Calculated properties

Within DFT-PBEsol, Ta substituting for W (TaW) in orthorhombic tungstic oxide in P212121 (1-in-8 replacement) (remark: doubtful) is found to have a substitution energy E_sub of -0.39 eV.
Within DFT-PBEsol, Y substituting for La (YLa) in rhombohedral GeLa2MgO6 in R-3 (1-in-8 replacement) is found to have a substitution energy E_sub of 0.27 eV.
Ge substituting for Bi (GeBi) in tetragonal AsBiCs2Sr2 in P4mm (1-in-4 replacement) was studied in DFT-HSE06, where its substitution energy E_sub equals 2.19 eV.
Cd substituting for Cu (CdCu) in monoclinic CuPt2S4 in P2/m (1-in-4 replacement) was studied in rev-vdW-DF2 (remark: doubtful: it includes the strain energy of another functional's geometry), where its substitution energy E_sub equals 0.27 eV.
W substituting for Ti (WTi) in hexagonal titanium(II) sulfide in P-6m2 (1-in-18 replacement) was studied in DFT-r2SCAN, where its substitution energy E_sub equals 3.07 eV.
Ga substituting for Zn (GaZn) in beta-zinc oxalate (1-in-6 replacement) was studied in r²SCAN+D3(BJ), where its substitution energy E_sub equals 1.16 eV.
Hg substituting for Cd (HgCd) (site 1 of 4) in triclinic Cd4Mg3Se2Te5 in P1 (1-in-8 replacement) was studied in DFT-HSE06 (remark: doubtful: it includes the strain energy of another functional's geometry), where its substitution energy E_sub equals 0.65 eV.
Within DFT-HSE06, Co substituting for Pd (CoPd) in cubic AgPd2Zn in Fm-3m (1-in-16 replacement) (remark: doubtful: the run may have ended in a false, metastable or unconverged electronic or spin state) is found to have a substitution energy E_sub of 1.69 eV.
Se substituting for S (SeS) (site 3 of 5) in trigonal PtS10Sn4 in P-3m1 (1-in-30 replacement) was studied in HSE06+D3(BJ) (remark: doubtful: it includes the strain energy of another functional's geometry), where its substitution energy E_sub equals 0.30 eV.
Al substituting for Sn (site 5 of 5) in Zr4NbNi5Sn5 in R3m (1 in 15) was studied in DFT-r2SCAN, where its substitution energy E_sub equals 0.14 eV.
Within PET-MAD-S 1.6 (machine-learned potential), Ga substituting for Cu in Au3Cu in Pm-3m (1 in 8) is found to have a substitution energy E_sub of -0.13 eV.
Within MS0, Pb substituting for In in Mg7In2Ga2 in C2/m (1 in 6) (remark: doubtful: it includes the strain energy of another functional's geometry) is found to have a substitution energy E_sub of 0.02 eV.
Pb substituting for Ag (PbAg) in rhombohedral AgAl4Ge2Y in R-3m (1-in-4 replacement) was studied in PET-OMat-S (machine-learned potential), where its substitution energy E_sub equals 2.16 eV.
Mg substituting for Ti (MgTi) in trigonal NbSiTi in P31m (1-in-9 replacement) was studied in DFT-HSE06, where its substitution energy E_sub equals 0.94 eV.
Se substituting for Te (SeTe) in monoclinic Cu2S2SiTe2Zn in C2 (1-in-8 replacement) was studied in DFT-HSE06, where its substitution energy E_sub equals -0.49 eV.
Within DFT-HSE06, S substituting for Se (SSe) (site 2 of 3) in triclinic GeSe3Tl2 in P-1 (1-in-18 replacement) is found to have a substitution energy E_sub of -0.02 eV.
Te substituting for Se (TeSe) (3-fold site) in rhombohedral Bi10Se3 in R-3m (1-in-12 replacement) was studied in r²SCAN+D3(BJ)-ATM, where its substitution energy E_sub equals 0.24 eV.
I substituting for S (IS) (site 4 of 10) in trigonal Hf2NbS10Zr2 in P3m1 (1-in-30 replacement) was studied in r²SCAN+D3(BJ), where its substitution energy E_sub equals 0.79 eV.
W substituting for vanadium (W_V) in orthorhombic AlB4Cr2V in Pmmm (1-in-4 replacement) was studied in DFT-HSE06, where its substitution energy E_sub equals 1.68 eV.
Sn substituting for Sb in Na2ScSbTe4 in P2/m (1 in 4) was studied in DFT-PBEsol, where its substitution energy E_sub equals -0.07 eV.
Mn substituting for Ti (MnTi) (next to 1 Al, 12 Fe and 3 Ti) in trigonal AlFe8Ti3 in P3m1 (1-in-9 replacement) was studied in DFT-r2SCAN (remark: doubtful), where its substitution energy E_sub equals 0.75 eV.
Hf substituting for Ca (HfCa) in tetragonal Ca2GaNi3Si4 in P-4m2 (1-in-8 replacement) was studied in DFT-r2SCAN, where its substitution energy E_sub equals -0.23 eV.
As substituting for Te in NbTeBr3 in P2/c (1 in 8) was studied in DFT (LDA) (remark: doubtful: it includes the strain energy of another functional's geometry), where its substitution energy E_sub equals 0.80 eV.
Within PET-OMat-S (machine-learned potential), As substituting for Si (AsSi) in thortveitite (scandium disilicate) in C2/m (1-in-8 replacement) is found to have a substitution energy E_sub of 6.12 eV.